α-cristobalite SiO$_{2}$(101) surface with 4.9 single silanol groups per nm², Cl atom (in Cl2H2NV; bonded to V; one of 2 alike) of the adsorbed product of the step O-VCl3* + NH3 → O-VCl2(NH2)* + HCl (earlier: VCl4 binds at O-H and loses Cl as HCl), 0.61 nm⁻² coverage
functional: r²SCAN+rVV10
remark: the product may have lower forms
bond length d(Cl-V): 2.16 Å
vertical offset Δz from the highest non-H atom of the pre-adsorption surface: 2.5 Å